First-principles data

compound & system & method & remark & Co–H bond length [Å] & min. Co-Co bond distance [Å] & d$_{max}$(Co–Co) [Å] & length of the Co-C bond to the adsorbed species [Å] \\
\hline
uncovered (0001) face of cobalt & surface Co atom (bonded to H and 9 Co, and to C of the adsorbate; 0.1 Å above the adsorbate-free surface's top heavy atom) beside intact adsorbed AlEt3, surface coverage 1.19 nm⁻² & r2SCAN+rVV10 & partly dissociated, with a bond stretched by over 18%; at best metastable, as a reacted form is lower & 1.86 & 2.42 & 2.52 & 2.36 \\